First-principles data

At the DFT-PBEsol level, ordered CaCuP0.5As0.5 in No. 187 (uniaxial strain ε = -1.6% along [1-100]) shows a near-Fermi-level density of states (DOS, window half-width ≈ 0.2 eV) of 0.184 states/eV per atom, an E_strain of 2.590 meV atom⁻¹ and a stress along the uniaxial loading direction (positive for tension) of -2.735 GPa. According to HSEsol, Hg3SnSeTe3 in No. 123 (same cell size and shape as Pb3SnSeTe3) has a near-Fermi-level density of states (DOS, window half-width ≈ 0.2 eV) of 0.368 states/eV per atom. At the DFT (LDA) level, ScBiS2 in C2/c (-2.4% uniaxial strain along [010]) shows a near-Fermi-level density of states (DOS, window half-width ≈ 0.2 eV) of 0.134 states/eV per atom and a stress along the uniaxial loading direction (positive for tension) of -2.025 GPa. At the MS-PBEl level, LaCuSb (lanthanum copper antimonide) in No. 109 (same cell size and shape as LaPtSb) shows a near-Fermi-level density of states (DOS, window half-width ≈ 0.2 eV) of 0.645 states/eV per atom.